First-principles data

At the ωB97M-V/SMD//B3LYP-D4 level, the second transition state in the aqueous cleavage of the B-O bond of B(OH)F-OSi(OH)3 (a cluster model of borosilicate glass) by HF with HCl (3 further explicit waters, etchant at 1 mol/L, its parts already together, associative path; at this point: H transfer) shows a WBI of the B–O bond to the leaving group of 0.64, a q_IAO(central B) of 1.03 e and an intrinsic atomic orbital (IAO) charge of the departing oxygen of -0.80 e.